Calculated properties

According to r2SCAN+U, Na2Cd3Mo3F18 (space group C2) has a theoretical density of 4.23 g/cm3 and an energy above the lowest-energy combination of other phases of 85 meV per atom. According to r2SCAN+rVV10, Ba3FeN3 (space group P63/m) has a net magnetic moment μ of 0.0 μB/atom. At the r²SCAN level, YAlO3 (space group Pmc21) shows a formation energy per atom of -3.6 eV atom⁻¹. Experimentally, YAlO3 (perovskite, Pnma) has a formation enthalpy of -1813.4 kJ/mol (298 K). According to r²SCAN, tetragonal TcBaPF (space group P4/nmm) has a formation energy per atom of -2.1 eV atom⁻¹.